First-principles data

According to r2SCAN + T-matrix and Boltzmann transport, Pt on Al's site in α-Al2O3 [R-3c] (charge -3, Pt relaxed off the site, no free-carrier scattering, 1e20 defects/cm³, 300 K, relaxation-time approximation) (remark: this method missed its lab check on dopants that give free carriers; the defect's scattering is probably a little low; may not be converged in the phonon mesh) has a ν at 50% cumulative κ_L of 5.3 THz and a phonon MFP at 50% thermal conductivity accumulation of 21 nm. At the RPBE ΔSCF on r2SCAN+rVV10 geometries level, a C atom (bonded to H and 2 C) of intact adsorbed HfCp2Me2 on clean Ru(0001) (adsorption density 0.99 nm⁻²) (remark: not checked against measurements; partly dissociated, with a bond stretched by over 18%) shows a core-level C 1s binding-energy shift (relative to C bonded to H, 2 C and Hf in gaseous HfCp2Me2, after adding the adsorbate-free surface's work function) of -1.05 eV. At the r2SCAN on r2SCAN+rVV10 geometries level, the reaction Si-C + HCl → Si-Cl + H-C of one molecule with one Si-C bond in amorphous SiOCN with 11% H (modelled as Si40O40N18C10H14) (at one 1.88 Å bond picked as typical, with the attacked Si bonded to 2 O, 1 N and 1 C, and the leaving C to 4 Si at angles of 105°, 111° and 122° to the bond) (remark: the same calculation in r2SCAN+rVV10 missed its lab check on reaction energies; the glass is a bond-switching model) shows a ΔE_rxn (vs. free molecule + empty glass, negative = favourable) of 0.75 eV. At the ωB97X-D3(BJ) level, the transition state of the gas-phase ligand exchange Rh(hfac)(CO)2 + BH3 → RhH(CO)2 + BH2OC(CF3)(CHC(CF3)(O)) (singlet path, step 2 of 2; hfac: hexafluoroacetylacetonate) shows a length of the Rh–O bond that is cleaved in the reaction of 2.08 Å, a Rh-O MBO (bond broken on reaction) of 0.32, a length of the B–H bond that is cleaved in the reaction of 1.89 Å, a B-H MBO (bond broken on reaction) of 0.15, a Rh–H distance (bond formed in the reaction) of 1.58 Å and a rhodium-hydrogen bond order from Mayer analysis for the bond that the reaction forms of 0.76.